DFT results

Rb3MoN3 (Cmcm); r2SCAN; electrons per atom (filled shells, Rb 4p): 6.0; band centre from the valence band top (filled shells, Rb 4p): -11.28 eV; electrons per atom (filled shells, Mo 4d): 4.1; band centre from the valence band top (filled shells, Mo 4d): -3.12 eV; electrons per atom (filled shells, N 2p): 4.3; band centre from the valence band top (filled shells, N 2p): -1.64 eV
TaW5Mo3 (P-1); r2SCAN; electrons per atom (filled shells, Ta 5d): 4.0; band centre from the Fermi level (filled shells, Ta 5d): -2.72 eV; electrons per atom (filled shells, W 5d): 4.9; band centre from the Fermi level (filled shells, W 5d): -2.97 eV; electrons per atom (filled shells, Mo 4d): 5.2; band centre from the Fermi level (filled shells, Mo 4d): -2.95 eV
Ba6Ag3O (Cmc2_1); r2SCAN; electrons per atom (filled shells, Ba 5p): 5.9; band centre from the Fermi level (filled shells, Ba 5p): -14.49 eV; electrons per atom (filled shells, Ag 4d): 9.9; band centre from the Fermi level (filled shells, Ag 4d): -5.00 eV; electrons per atom (filled shells, O 2p): 5.3; band centre from the Fermi level (filled shells, O 2p): -3.94 eV
K2Tl2HgBr6 (C2/m); r2SCAN+rVV10; electrons per atom (filled shells, K 3p): 6.0; band centre from the valence band top (filled shells, K 3p): -12.42 eV; electrons per atom (filled shells, Tl 6s): 1.9; band centre from the valence band top (filled shells, Tl 6s): -3.56 eV; electrons per atom (filled shells, Tl 6p): 0.8; electrons per atom (filled shells, Hg 5d): 10
BaSr2Zn (P4mm); r2SCAN; electrons per atom (filled shells, Ba 5p): 6.0; band centre from the Fermi level (filled shells, Ba 5p): -14.34 eV; electrons per atom (filled shells, Zn 3d): 10; band centre from the Fermi level (filled shells, Zn 3d): -7.13 eV
La6P5S (C2/m); r2SCAN+rVV10; electrons per atom (filled shells, La 5d): 1.9; electrons per atom (filled shells, La 4f): 0.2; band centre from the Fermi level (filled shells, La 4f): -2.04 eV; electrons per atom (filled shells, P 3p): 3.9; band centre from the Fermi level (filled shells, P 3p): -2.23 eV; electrons per atom (filled shells, S 3p): 4.6
Y3Au4Zn4 (Immm); r2SCAN; electrons per atom (filled shells, Y 4d): 2.3; band centre from the Fermi level (filled shells, Y 4d): -2.52 eV; electrons per atom (filled shells, Au 5d): 9.7; band centre from the Fermi level (filled shells, Au 5d): -5.06 eV; electrons per atom (filled shells, Zn 3d): 10; band centre from the Fermi level (filled shells, Zn 3d): -7.49 eV
Hf2ZrPtAu2Al3 (Amm2); r2SCAN; electrons per atom (filled shells, Hf 5d): 3.0; band centre from the Fermi level (filled shells, Hf 5d): -2.59 eV; electrons per atom (filled shells, Zr 4d): 3.1; band centre from the Fermi level (filled shells, Zr 4d): -2.32 eV; electrons per atom (filled shells, Pt 5d): 8.9; band centre from the Fermi level (filled shells, Pt 5d): -4.64 eV
C10H8N4I4 (P-1); r2SCAN+rVV10; electrons per atom (filled shells, I 5p): 5.0; band centre from the valence band top (filled shells, I 5p): -1.34 eV
TlAg2RhF6 (R-3); r2SCAN; electrons per atom (filled shells, Rh 4d): 7.1; band centre from the valence band top (filled shells, Rh 4d): -2.00 eV; electrons per atom (filled shells, F 2p): 5.6; band centre from the valence band top (filled shells, F 2p): -4.67 eV
AgCoPdO4 (Imma); r2SCAN+U; electrons per atom (filled shells, O 2p): 4.9; band centre from the valence band top (filled shells, O 2p): -4.20 eV
K2SrNb6F18 (R-3); r2SCAN; electrons per atom (filled shells, K 3p): 6.0; band centre from the valence band top (filled shells, K 3p): -14.09 eV; electrons per atom (filled shells, Nb 4d): 3.2; band centre from the valence band top (filled shells, Nb 4d): -3.31 eV; electrons per atom (filled shells, F 2p): 5.6; band centre from the valence band top (filled shells, F 2p): -6.49 eV
Ca2NiGa3 (Cm); r2SCAN; electrons per atom (filled shells, Ni 3d): 9.0; band centre from the Fermi level (filled shells, Ni 3d): -1.58 eV; electrons per atom (filled shells, Ga 4s): 1.3; band centre from the Fermi level (filled shells, Ga 4s): -6.25 eV; electrons per atom (filled shells, Ga 4p): 2.6; band centre from the Fermi level (filled shells, Ga 4p): -2.46 eV
C14H13N3 (P-1); r2SCAN+rVV10; electrons per atom (filled shells, C 2p): 2.8; band centre from the valence band top (filled shells, C 2p): -5.22 eV; electrons per atom (filled shells, H 1s): 0.7; band centre from the valence band top (filled shells, H 1s): -5.87 eV; electrons per atom (filled shells, N 2p): 3.6; band centre from the valence band top (filled shells, N 2p): -4.65 eV
Sc12Co6In (Im-3); r2SCAN; electrons per atom (filled shells, Sc 3d): 1.8; band centre from the Fermi level (filled shells, Sc 3d): -1.40 eV; electrons per atom (filled shells, Co 3d): 8.0; band centre from the Fermi level (filled shells, Co 3d): -1.89 eV; electrons per atom (filled shells, In 5s): 1.3; band centre from the Fermi level (filled shells, In 5s): -5.71 eV
CsPaO3 (Pm-3m); r2SCAN; electrons per atom (filled shells, O 2p): 4.7; band centre from the valence band top (filled shells, O 2p): -1.69 eV